When tetragonal KAg5Te3 (P42/mnm, no. 136) is calculated with r²SCAN+rVV10, the net spin moment is 0.00 Bohr magnetons per atom.

We ran r²SCAN+rVV10 on orthorhombic La2GeTe4 (Pbam, no. 55) and found that its ΔE_f is -1.28 eV per atom.

We ran DFT (r2SCAN) on orthorhombic Co3Ni4Pt (Pmmm, no. 47) and found that its bulk modulus K is 217 GPa.

We ran DFT (r2SCAN) on orthorhombic NaCrP2S6 (Fdd2, no. 43) and found that its transport spin polarization for the optimal current direction is 0.00 %, its maximal altermagnetic spin-splitting energy is 0.00 eV, its mean altermagnetic spin-splitting energy ⟨ΔE⟩ is 0.000 eV and its altermagnetic (AM) stabilisation energy ΔE = min(E_non-AM) − min(E_AM) is -4.3 meV per magnetic atom.

We ran DFT (r2SCAN) on monoclinic K2Ba2SCl4 (P21/c, no. 14) and found that its net spin moment is 0.00 Bohr magnetons per atom.

When orthorhombic MgB4O7 (Cmcm, no. 63) is calculated with evGW0, the calculated bandgap energy is 10.71 eV.

When ZnSnSb2 (I-42d) is calculated with r²SCAN+rVV10, the ΔE_f is -0.08 eV per atom.

We ran DFT (r2SCAN) on tetragonal Mn2RhGe (I-4m2, no. 119) and found that its shear modulus G is 59 GPa and its modulus of elasticity in tension is 155 GPa.